Q: What does r2SCAN ΔSCF on HSE06 geometries give for a Si atom (bonded to 3 Si at 2.33 to 2.35 Å and 1 Ge at 2.39 Å; 3.2 Å from the defect's centre; 6.3 Å into the Si0.5Ge0.5 from the interface) at interstitial H (charge +1; 8.3 Å into the Si0.5Ge0.5 from the interface) in a stack of pseudomorphic Si₀.₅Ge₀.₅ layer on the Si(001) substrate (remark: atoms' shifts narrowly missed their lab check; one small model of the interface; the frozen core made Si's shifts 12% too large in test molecules)?
A: The Si 2p CLS vs. the mean BE in the defect-free Si₀.₅Ge₀.₅ interior is 0.31 eV.

Task: estimate the HSE06 ΔSCF result for a Si atom (bonded to 3 O at 1.62 to 1.63 Å and 1 Si at 2.40 Å; 1.2 Å from the defect's centre; 2.9 Å into the amorphous SiO2 from the interface) at an O vacancy (charge 0; 1.9 Å into the amorphous SiO2 from the interface) in a stack of (100)-oriented orthorhombic Hf₀.₅Zr₀.₅O₂ on amorphous SiO₂ (remark: atoms' shifts narrowly missed their lab check; one small model of the interface; the alloy is an ordered stand-in; the frozen core made Si's shifts 12% too large in test molecules).
Answer: Si 2p core-level shift relative to the same atom in the defect-free structure -0.48 eV

Task: estimate the PBEsol ΔSCF on r2SCAN geometries result for Si on C's site next to vanadium (V, which isn't a vacancy) on Si's site in 4H-SiC (P63mc) (4H polytype, charge +3, on the C site with 4 Si at 1.88 to 1.90 Å, atom: Si with 3 C at 1.83 to 1.94 Å and 1 V at 2.33 Å, 2.0 Å from the defect) (remark: such values missed their lab check; the frozen core may make Si's shifts 10 to 20% too large).
Answer: Si 2p BE shift referenced to the same crystallographic site in the pristine host 0.77 eV and ΔE_B(Si 2p) relative to the perfect-crystal Si site average 0.74 eV

Task: estimate the PBEsol ΔSCF on HSE06 geometries result for a Si atom (bonded to 1 F at 1.58 Å and 3 O at 1.60 to 1.63 Å; bonded to the added F; 1.9 Å into the amorphous SiO2 from the interface) at a regular Si-Si bond with added 2 F (charge 0; 1.1 Å into the amorphous SiO2 from the interface) in a stack of SiO2 on Si(001) (remark: atoms' shifts narrowly missed their lab check; one small model of the interface; atoms move off their sites; the frozen core made Si's shifts 12% too large in test molecules; includes this model's interface dipole).
Answer: binding-energy shift of the Si 2p photoemission line from its mean position in the defect-free Si interior 3.85 eV, initial-state (IS) core-level shift ΔE_IS of Si 2p, with the mean binding energy inside the defect-free silicon taken as zero 1.74 eV and final-state relaxation part of the Si 2p chemical shift vs. the average line inside defect-free silicon 2.11 eV

Task: estimate the HSE06 ΔSCF result for a Si atom (bonded to 1 O at 1.68 Å and 3 Si at 2.39 to 2.54 Å; 1.3 Å from the defect's centre; 0.4 Å into the Si from the Si/SiO2 interface at the channel's lower face) at an O vacancy (charge 0; 0.2 Å into the Si from the Si/SiO2 interface at the channel's lower face) in a stack of HfO2/SiO2 on Si(001) (remark: atoms' shifts narrowly missed their lab check; one small model of the interface; the frozen core made Si's shifts 12% too large in test molecules).
Answer: Si 2p core-level shift relative to the same atom in the defect-free structure -0.68 eV

Q: What does r2SCAN ΔSCF give for a defect pair of a H interstitial and a Si-on-Hf antisite defect (Hᵢ–Si_Hf) in hafnon (HfSiO₄) (charge -1, atom: Si with 1 H at 1.40 Å and 3 O at 1.67 to 1.72 Å, part of the defect) (remark: such values missed their lab check; the frozen core may make Si's shifts 10 to 20% too large)?
A: The Si 2p core-level binding energy shift from the defect-free crystal is -0.01 eV, the initial-state contribution to the Si 2p core-level shift relative to the perfect crystal is -0.02 eV and the final-state term of the Si 2p CLS (referenced to the defect-free bulk) is 0.01 eV.

Q: What does HSE06 ΔSCF give for a Si atom (bonded to 3 O at 1.61 to 1.63 Å and 1 Si at 2.35 Å; 1.3 Å from the defect's centre; 4.8 Å into the amorphous SiO2 from the interface) at an O vacancy (charge 0; 4.4 Å into the amorphous SiO2 from the interface) in a stack of SiO₂/4H-SiC(112̄0) interface (remark: atoms' shifts narrowly missed their lab check; one small model of the interface; the frozen core made Si's shifts 12% too large in test molecules)?
A: The Si 2p core-level shift relative to the same atom in the defect-free structure is -0.47 eV.

Task: estimate the PBEsol ΔSCF on HSE06 geometries result for a Si atom (bonded to 2 O at 1.59 Å, 1 N at 1.82 Å and 1 Si at 2.37 Å; 1.3 Å from the defect's centre; 1.1 Å into the amorphous SiO2 from the interface at the N face (000-1) of GaN) at an O vacancy (charge 0; 1.3 Å into the amorphous SiO2 from the interface at the N face (000-1) of GaN) in a stack of SiO₂/GaN (polar faces) (remark: atoms' shifts narrowly missed their lab check; one small model of the interface; the frozen core made Si's shifts 12% too large in test molecules).
Answer: ΔBE(Si 2p) vs. the interior mean of defect-free amorphous SiO₂ -1.75 eV, initial-state contribution to the Si 2p core-level shift relative to the mean line position inside defect-free amorphous SiO₂ -0.84 eV and Si 2p CLS, screening part (ref. mean line inside defect-free a-SiO₂) -0.91 eV

Task: estimate the HSE06 ΔSCF result for a Si atom (bonded to 4 O at 1.59 to 1.69 Å; 2.5 Å from the defect's centre; 0.9 Å into the amorphous SiO2 from the SiO2/Hf0.5Zr0.5O2 interface nearest the channel's lower face) at interstitial H (charge -1; 1.6 Å into the amorphous Hf0.5Zr0.5O2 from the SiO2/Hf0.5Zr0.5O2 interface nearest the channel's lower face) in a stack of Hf0.5Zr0.5O2/SiO2 on Si(001) (remark: atoms' shifts narrowly missed their lab check; one small model of the interface; includes a wider rearrangement of the stack; the frozen core made Si's shifts 12% too large in test molecules; includes this model's interface dipole).
Answer: binding-energy shift of the Si 2p photoemission line from its mean position in the defect-free Si interior 3.72 eV

Q: What does PBEsol ΔSCF on HSE06 geometries give for a Si atom (bonded to 1 N at 1.87 Å and 3 Si at 2.42 to 2.45 Å; bonded to the added N; 1.8 Å into the Si from the interface) at a Si dangling bond (backed by three Si, a centre of the Pb family) with N in place of the Si (charge 0; 0.8 Å into the Si from the interface) in a stack of Si₄O₅N₂-on-silicon system with (001) substrate orientation (remark: atoms' shifts narrowly missed their lab check; one small model of the interface; the frozen core made Si's shifts 12% too large in test molecules)?
A: The binding-energy shift of the Si 2p photoemission line from its mean position in the defect-free Si interior is 0.92 eV, the initial-state (IS) core-level shift ΔE_IS of Si 2p, with the mean binding energy inside the defect-free silicon taken as zero is 0.83 eV and the final-state relaxation part of the Si 2p chemical shift vs. the average line inside defect-free silicon is 0.09 eV.

Q: What does r2SCAN ΔSCF on HSE06 geometries give for a Si atom (bonded to 4 Si at 2.34 to 2.63 Å; 2.1 Å from the defect's centre; 3.5 Å into the Si0.75Ge0.25 from the interface) at a Ge vacancy (charge 0; 2.1 Å into the Si0.75Ge0.25 from the interface) in a stack of SiO2 on Si0.75Ge0.25(001) strained to Si (remark: atoms' shifts narrowly missed their lab check; one small model of the interface; the alloy is an ordered stand-in; the frozen core made Si's shifts 12% too large in test molecules)?
A: The Si 2p CLS vs. the mean BE in the defect-free Si₀.₇₅Ge₀.₂₅ interior is -0.45 eV.

Task: estimate the HSE06 ΔSCF result for a Si atom (bonded to 4 O at 1.56 to 1.76 Å; 3.8 Å from the defect's centre; 0.3 Å into the amorphous Al2O3 from the interface) at an O vacancy with added 2 H (charge +4; 2.4 Å into the amorphous Al2O3 from the interface) in a stack of a-Al₂O₃-coated a-SiO₂ (remark: atoms' shifts narrowly missed their lab check; one small model of the interface; includes a wider rearrangement of the stack; an unsure alignment; atoms move off their sites; the passivant doesn't stay bonded at the defect; the frozen core made Si's shifts 12% too large in test molecules).
Answer: Si 2p core-level shift relative to the same atom in the defect-free structure 2.49 eV

Q: What does PBEsol ΔSCF on HSE06 geometries give for a Si atom (bonded to 2 O at 1.63 to 1.66 Å, 1 N at 1.72 Å and 1 Si at 2.30 Å; 1.4 Å from the defect's centre; 0.5 Å into the amorphous SiO2 from the interface) at an O vacancy (charge 0; 0.2 Å into the amorphous SiO2 from the interface) in a stack of Si₃N₄ with an overlayer of SiO₂ (remark: atoms' shifts narrowly missed their lab check; one small model of the interface; the frozen core made Si's shifts 12% too large in test molecules)?
A: The Si 2p core-level shift relative to the same atom in the defect-free structure is -0.89 eV, the initial-state part of the defect-induced Si 2p BE shift (same atom, with vs. without the defect) is -0.51 eV and the ΔE_B^final(Si 2p), screening term only, vs. the same atom without the defect is -0.38 eV.